DFT results

When SnSiO₄ (C222₁) is calculated with LDA, the CBM effective mass is 0.53 m_e.
When SiGe (Pm) is calculated with PBE, the calculated energy gap is 0.35 eV. Measurements on Si0.5Ge0.5 (alloy, amorphous) find an optical gap of 1.45 eV (film, hydrogenated a-Si,Ge:H, about 50 at.% Ge, glow discharge, Tauc plot).
When TiAlO3 (R3c) is calculated with SevenNet-0 (machine-learned potential), the ΔEf is -2.87 eV per atom.
When a (110) film of SrCa2F6 (about 10 Å thick ({111} on the underlying cubic axes)) is calculated with PBE0@PBE, the CBM depth below vacuum is 0.83 eV.
We ran PBE on lacunar spinel Mo₄GaS₈(001) (F4̄3m) (t_film = 9.8 Å) and found that its surface energy σ is 0.37 J/m^2.
When PtPd₃Ni₂Si₃ (platinum palladium nickel silicide) (Amm2) is calculated with PBEsol, the lowest zone-center optical phonon frequency (negative if imaginary) is 82.90 cm-1.
When Pb2ZrTiO6 (Amm2) is calculated with PBEsol (remark: doubtful), the CBM effective mass is 0.46 m_e.
We ran PBE on LiNiO6I (P312) and found that its c33 is 67.53 GPa, its c44 is 7.24 GPa and its Poisson's ratio (Hill) is 0.307.
We ran PBEsol on a sheet of Ga2TeS and found that its mean in-plane stiffness (2D Young's modulus) is 66.35 N/m.
We ran GFN1-xTB (tight binding) on NbMoS₄ (niobium molybdenum sulfide) (Pmma) and found that its V/N is 16.9 Å³/atom.
We ran r²SCAN on the (0001) surface of Co3Ru (P63/mmc) (8.0 Å film) (remark: doubtful) and found that its workfunction is 5.00 eV.
When the (100) surface of MgCd3HgTe5 (Imm2) (9.4 Å film) is calculated with MACE-MPA-0 (machine-learned potential), the surface energy σ is 0.17 J/m^2.
When Ta_Hf in HfNbC₂ (hafnium niobium carbide) (P4/mmm) (1/8 substitution) is calculated with r²SCAN, the ΔE_sub is 0.85 eV.
When an isolated sheet of SnCdSSe (R3m) (N = 4 layers) is calculated with rev-vdW-DF2 (remark: doubtful), the ionization potential is 4.45 eV.
We ran PBE+D3(BJ) on an isolated sheet of InTaS₂Se₂ (Pm) (N = 3 layers) (remark: doubtful) and found that its ionization potential is 5.55 eV.
When Ta substituting for Nb in NbWS3Te (P3m1) (1 in 4) is calculated with LDA (remark: doubtful), the N(E) within ~0.4 eV of EF is 0.477 states/eV per atom.
We ran r2SCAN+D3(BJ) on a neutral Al-on-Ga antisite in GaAlNAs (P3m1) (36-atom cell) (remark: doubtful) and found that its N(E) within ~0.4 eV of EF is 0.095 states/eV per atom.
When N_C[0] in Hf₄CN₃ (Pm3̄m) (calculated in a cell of 32 atoms) is calculated with PBEsol, the N(E) within ~0.4 eV of EF is 0.281 states/eV per atom.
When Zr2TiC3 (Immm) is calculated with PBE, the N(E) within ~0.2 eV of EF is 0.154 states/eV per atom.
When Mo_Hf in HfZrCN (P3m1) (1/9 substitution) is calculated with PBEsol, the N(E) within ~0.4 eV of EF is 0.314 states/eV per atom.
When the (100) face of La₂Ni₂In intermetallic (P4/mbm) (t_film = 3.8 Å) is calculated with r²SCAN (remark: doubtful), the workfunction is 2.39 eV.
When SrCo₂As₂ (strontium cobalt arsenide) (I4/mmm) is calculated with PBEsol, the magnetic moment is 0.18 Bohr magnetons per atom.
We ran LAK on HfSi₃O₈ (Immm) (remark: doubtful: it includes the strain energy of another functional's geometry) and found that its energy relative to the composition-weighted average of SiO₂ and HfO₂ in their P42/mnm forms is 178.4 meV/atom.
When cubic niobium stannide is calculated with PBEsol, the N(E) within ~0.4 eV of EF is 1.156 states/eV per atom.